Simulation summary

Formula	Symmetry	Theory	Nearest-neighbour bond length d(La–O) [Å]	Nearest-neighbour bond length d(Ru–Sb) [Å]
LaRuSbO	P4/nmm	r²SCAN	2.41	2.57